{"compound": "amorphous In-Ga-Zn oxide (In:Ga:Zn = 3:1:2)", "system": "In atom (bonded to 5 O at 2.09 to 2.26 Å), defect-free, quenched sample 6", "method": "r2SCAN", "remark": "such values missed their lab check, which had only other elements; a learned potential made the glass", "quadrupole coupling C_Q of ¹¹⁵In [MHz]": -233, "field-gradient asymmetry η": 0.54}